{"formula": "InSb/InxAl1−xSb (x = 0.875) heterostructure grown on InSb(110)", "xc": "HSE06 with spin–orbit coupling", "electron barrier from the first layer into the second [eV]": 0.102, "hole barrier from the first layer into the second [eV]": 0.037, "theoretical first layer's gap [eV]": 0.077, "theoretical second layer's gap [eV]": 0.216}
{"formula": "bilayer with MoSe2 on top of GeSe", "xc": "HSE06 with r²SCAN's spin-orbit shift", "theoretical lower sheet's gap [eV]": 1.819, "theoretical upper sheet's gap [eV]": 1.795}
{"formula": "largely disordered Tl3Ag/a-ZrO2 gate stack", "xc": "r²SCAN", "remark": "a learned potential made the glass; this method failed its lab check", "effective work function [eV]": 3.899}
{"formula": "film of Sb(01-15) (R-3m) on BaSrTi2O6(110) (I4mm) [perovskite (100)]", "xc": "r²SCAN+rVV10", "remark": "this method failed a lab check: work of separation", "work of separation [J/m²]": 0.38}
{"formula": "TaPt2/Si(111)", "xc": "r²SCAN", "interface energy [J/m²]": 0.07}
{"formula": "RbI(100) (Fm-3m)/Bi2Se3(0001) (R-3m) junction", "xc": "r²SCAN+rVV10 with HSE06 band edges", "valence offset (film less substrate) [eV]": -0.22}
{"formula": "CuInS2(110) (I-42d)/Si3Ge(112) (P-4m2) [diamond structure (110)] junction", "xc": "HSE06", "remark": "not checked against measurements", "valence offset (film less substrate) [eV]": -0.72, "conduction offset (film less substrate) [eV]": -0.37}
{"formula": "NiSi(100)/Si(111) contact with Te dopant atoms on interfacial Si sites", "case": "0.65×10¹⁴ cm⁻²", "xc": "r²SCAN", "remark": "an idealized interface; this method failed its lab check", "shift of the electron barrier (doped less clean) [eV]": 0.01}
{"formula": "film of MgMoN2(0001) (P63/mmc) on TbPO4(110) (I41/amd)", "xc": "r²SCAN+rVV10", "work of separation [J/m²]": 1.14, "shortest distance across [Å]": 1.99, "interface dipole [eV]": 1.12}
{"formula": "TaC on H-terminated diamond(110)", "xc": "r²SCAN", "interface energy [J/m²]": 1.59}
{"formula": "MoSi2/ZnTe(110)", "xc": "r²SCAN", "interface energy [J/m²]": 2.02}
{"formula": "RuO2(110) (P42/mnm)/RuTe2(100) (Pa-3)", "xc": "r²SCAN+rVV10 with HSE06 band edges", "remark": "this method failed a lab check: a barrier's change between two metals on one substrate", "electron barrier [eV]": -0.25, "hole barrier [eV]": 0.95}
{"formula": "KxNa1−xTaO3 (x = 0.5)/CaHfO3 heterostructure grown on SrTiO3(001)", "xc": "a dielectric-dependent hybrid with spin–orbit coupling", "hole barrier from the first layer into the second [eV]": 0.049, "theoretical first layer's gap [eV]": 4.009, "theoretical second layer's gap [eV]": 6.712}
{"formula": "RhPb2/6H-SiC(000-1)", "xc": "r²SCAN with HSE06 band edges", "remark": "this method failed its lab check", "electron barrier [eV]": 1.11, "hole barrier [eV]": 1.80}
{"formula": "film of Cu2HgSiS4(010) (Pmn21) on GeSb2Te4(0001) (R-3m)", "xc": "r²SCAN+rVV10", "work of separation [J/m²]": 0.27, "shortest distance across [Å]": 3.51, "interface dipole [eV]": 0.07}
{"formula": "film of ErAs(100) (Fm-3m) on Fe3Al2Si4(010) (Cmcm)", "xc": "r²SCAN+rVV10", "work of separation [J/m²]": 1.36, "shortest distance across [Å]": 2.26, "contact potential [eV]": 0.21}
{"formula": "β-AlxIn1−xGaO3 (x = 0.75)/β-Ga2O3 heterostructure grown on β-Al0.75In0.25GaO3(010)", "xc": "a dielectric-dependent hybrid with spin–orbit coupling", "electron barrier from the first layer into the second [eV]": -0.518, "theoretical first layer's gap [eV]": 5.548, "theoretical second layer's gap [eV]": 5.050}
{"formula": "film of PtCoO2(0001) (R-3m) on NdZn(110) (Pm-3m)", "xc": "r²SCAN+rVV10", "work of separation [J/m²]": 5.32, "shortest distance across [Å]": 2.47, "contact potential [eV]": 1.75}
{"formula": "I-42m Zr3GeO8(001) on P21/c TaON(100)", "xc": "r²SCAN+rVV10", "work of separation [J/m²]": 3.03, "shortest distance across [Å]": 2.02, "interface dipole [eV]": -0.69}
{"formula": "TaB2/InAlAs2(110)", "xc": "r²SCAN with HSE06 band edges", "remark": "this method failed a lab check: a barrier's change between two contacts on one III–V crystal; this method failed a lab check: a barrier's change between two nitrides or other such compounds on Si or Ge", "electron barrier [eV]": 0.28, "hole barrier [eV]": 1.08}
{"formula": "ZrCo2/ZnO(0001)", "xc": "r²SCAN with HSE06 band edges", "remark": "this method failed its lab check", "electron barrier [eV]": -0.91, "hole barrier [eV]": 3.41}
{"formula": "P4/mmm FePd(001) on Fm-3m SnF3(100)", "xc": "r²SCAN+rVV10 with HSE06 band edges", "remark": "this method failed a lab check: a barrier's change between two metals on one substrate", "electron barrier [eV]": 1.13, "hole barrier [eV]": 2.84}
{"formula": "film of BN(0001) (P63/mmc) on TaC(100) (Fm-3m)", "xc": "r²SCAN+rVV10", "remark": "this method missed its lab check", "static permittivity of the film along the normal": 3.27}
{"formula": "Bi(01-12) (R-3m)/CaZnF4(101) (I41/a)", "xc": "r²SCAN+rVV10 with HSE06 band edges", "remark": "this method failed a lab check: a barrier's change between two metals on one substrate", "electron barrier [eV]": 2.60, "hole barrier [eV]": 5.22}